compound, space group, case, method, remark, result
AlIr, Pm-3m, "H bound to the Al vacancy, H next to 2 Ir", r2SCAN meta-GGA, "the real crystal is probably full of vacancies, unlike this ideal one", shortest H-Ir distance 1.75 Å; distance of H from the nearest ideal Al site (a vacated one) 1.18 Å
iridium monosilicide, Pnma, "hydrogen hopping between interstitial positions, at the highest saddle for diffusion in three dimensions, H next to 1 Ir and 2 Si", r2SCAN meta-GGA, -, shortest H-Ir distance 1.61 Å; shortest H-Si distance 1.96 Å; distance of H from the nearest ideal Ir site 1.54 Å; length of H's hop 1.69 Å